First-principles data

diamond (001)/TaN interface by r2SCAN → interface energy E_int 3.67 J/m²
Sb4S3 (space group R-3m), holes by r2SCAN + SOC (remark: The undoped crystal's own electrons and holes change the coefficient by 10 μV/K or more up to 10²⁰ per cm³ at 300 K, up to 10²¹ at 600 K and up to 10²¹ at 900 K, and the second set's often at heavier doping and lower temperature too. Those values, of which some even have their sign reversed, hang on the overlap, and on giving electrons and holes the same relaxation time. r2SCAN can close a real gap. HSE06 gives these bands no gap) → maximum PF/τ at 300 K 2.6 ×10¹⁰ W/(m K² s), maximum PF/τ at 600 K 4.2 ×10¹⁰ W/(m K² s), maximum PF/τ at 900 K 2.3 ×10¹⁰ W/(m K² s)
Ti3Rh2Au3 (space group P-62m) by r2SCAN → principal component of the electric field gradient at the gold site 19.6 ×10²¹ V/m², gold electric field gradient (EFG) asymmetry parameter 0.41, Au quadrupolar coupling constant C_Q (absolute value) 259 MHz, maximum gold nuclear quadrupole resonance (NQR) frequency 133 MHz
Ca3Pt6Si2 (space group Im-3m) by r2SCAN → Pt–Si nearest-neighbor distance 2.49 angstrom, Ca–Pt nearest-neighbor distance 2.94 angstrom
BaSr3Ga (space group C2/m) by r2SCAN → principal component of the electric field gradient at the barium site 6.49 ×10²¹ V/m², barium electric field gradient (EFG) asymmetry parameter 0.80, Ba quadrupolar coupling constant C_Q (absolute value) 37.0 MHz, maximum barium nuclear quadrupole resonance (NQR) frequency 20.4 MHz, principal component of the electric field gradient at the gallium site -6.47 ×10²¹ V/m², gallium electric field gradient (EFG) asymmetry parameter 0.35
C32H26Mn2N4O10 (space group P-1) by r2SCAN + SOC → MAE per unit volume 0.027 MJ/m³, magnetocrystalline anisotropy (MCA) 0.058 meV per magnetic atom
SmAuBi2 (space group P4/nmm), 197Au Mössbauer spectrum by r2SCAN+rVV10 → Au quadrupole splitting -0.38 mm/s, principal component of the electric field gradient at the gold site -3.59 ×10²¹ V/m², gold electric field gradient (EFG) asymmetry parameter 0.00
Au3HfTe4 (space group P-43m), 197Au Mössbauer spectrum by r2SCAN+rVV10 → Au quadrupole splitting -0.93 mm/s, principal component of the electric field gradient at the gold site -8.77 ×10²¹ V/m², gold electric field gradient (EFG) asymmetry parameter 0.00